DFT results

At the PBE level, AgCuAl2 (space group P2/m) shows a d_min(Cu–first shell) of 2.699 Å and a maximum distance from Cu to its first-shell neighbors of 2.899 Å.